formula; symmetry; system; method; remark; top optical phonon [cm-1]
ordered LiGaSe₁.₅Te₀.₅; C2, No. 5; (010) plane strained biaxially by +2%, remaining dimensions unchanged; PBEsol; without LO-TO splitting; 317